First-principles data

Crystal & Space group & Case & Functional & Result \\
\hline
CsCl-type LaTl & - & - & r²SCAN, harmonic & lowest zone-centre optical mode frequency calculated with r2SCAN (negative if imaginary) 72 cm⁻¹; highest q = 0 phonon frequency from the analytic part of the r2SCAN dynamical matrix 72 cm⁻¹; DFT (r2SCAN) frequency of the lowest-lying period-doubling lattice mode (imaginary taken as negative) 27 cm⁻¹; most negative vibrational frequency with the r2SCAN meta-GGA (0 if all frequencies are real) 0 cm⁻¹; maximum phonon energy ħω_max (r²SCAN) 129 cm⁻¹; average phonon frequency ⟨ω⟩ calculated with r2SCAN 68 cm⁻¹ \\
AgBiTe₂ & Fd3̄m & - & r²SCAN, harmonic & lowest zone-centre optical mode frequency calculated with r2SCAN (negative if imaginary) 27 cm⁻¹; highest q = 0 phonon frequency from the analytic part of the r2SCAN dynamical matrix 119 cm⁻¹; DFT (r2SCAN) frequency of the lowest-lying period-doubling lattice mode (imaginary taken as negative) -25 cm⁻¹; most negative vibrational frequency with the r2SCAN meta-GGA (0 if all frequencies are real) -25 cm⁻¹; maximum phonon energy ħω_max (r²SCAN) 131 cm⁻¹ \\
YNiSi2 & Cmcm & - & r²SCAN, harmonic & lowest zone-centre optical mode frequency calculated with r2SCAN (negative if imaginary) 124 cm⁻¹; highest q = 0 phonon frequency from the analytic part of the r2SCAN dynamical matrix 423 cm⁻¹; DFT (r2SCAN) frequency of the lowest-lying period-doubling lattice mode (imaginary taken as negative) 70 cm⁻¹; most negative vibrational frequency with the r2SCAN meta-GGA (0 if all frequencies are real) 0 cm⁻¹; maximum phonon energy ħω_max (r²SCAN) 423 cm⁻¹; average phonon frequency ⟨ω⟩ calculated with r2SCAN 237 cm⁻¹ \\
ThCr2Si2-type BaCu₂S₂ & - & element: Cu & r²SCAN, harmonic & lowest zone-centre optical mode frequency calculated with r2SCAN (negative if imaginary) 73 cm⁻¹; highest q = 0 phonon frequency from the analytic part of the r2SCAN dynamical matrix 296 cm⁻¹; DFT (r2SCAN) frequency of the lowest-lying period-doubling lattice mode (imaginary taken as negative) 50 cm⁻¹; most negative vibrational frequency with the r2SCAN meta-GGA (0 if all frequencies are real) 0 cm⁻¹; maximum phonon energy ħω_max (r²SCAN) 296 cm⁻¹; average phonon frequency ⟨ω⟩ calculated with r2SCAN 142 cm⁻¹ \\
Sr₂BeN₂ & I4/mmm & - & r²SCAN, harmonic & lowest zone-centre optical mode frequency calculated with r2SCAN (negative if imaginary) 110 cm⁻¹; highest q = 0 phonon frequency from the analytic part of the r2SCAN dynamical matrix 1209 cm⁻¹; DFT (r2SCAN) frequency of the lowest-lying period-doubling lattice mode (imaginary taken as negative) 32 cm⁻¹; most negative vibrational frequency with the r2SCAN meta-GGA (0 if all frequencies are real) 0 cm⁻¹; maximum phonon energy ħω_max (r²SCAN) 1270 cm⁻¹; average phonon frequency ⟨ω⟩ calculated with r2SCAN 341 cm⁻¹ \\